With r2SCAN ΔSCF on r2SCAN+rVV10 geometries, we obtain for a surface Ir atom (bonded to H and 9 Ir, and to C of the adsorbate; level with the adsorbate-free surface's top heavy atom) beside intact adsorbed CoCp2 on pristine iridium (111) substrate (surface coverage 0.98 nm⁻²) (remark: its lab check passed, but had no case like this; partly dissociated, with a bond stretched by over 18%) an E$_B$(Ir 4f7/2) (E$_F$ = 0, calibrated to one experimental line) of 60.61 eV, a ΔE$_B$(Ir 4f7/2) relative to the substrate line of -0.20 eV, an initial-state Ir 4f7/2 chemical shift referenced to the substrate signal of -0.28 eV and an Ir 4f7/2 XPS shift due to final-state effects, measured from the substrate's own peak of 0.08 eV.